Calculated properties

| formula | system | theory | remark | Hf 4f7/2 core-level binding energy (CLBE, from the surface's pre-adsorption vacuum level, aligned to one measured peak) [eV] |
|---|---|---|---|---|
| bare amorphous HfO2 | surface Hf atom (bonded to 5 O, and to O of the adsorbate; 1.8 Å below the adsorbate-free surface's top heavy atom) beside reacted acetylacetone (enol) (split into C5H7O2 (on Hf) and H (on O)), coverage 0.84 per nm² | PBEsol ΔSCF on r²SCAN+rVV10 geometries | its lab check passed, but had no case like this; one small patch, and a learned potential made the glass; its calibration, in a metal, may not carry over; other products may be lower; less sure for a transition metal in a compound | 21.74 |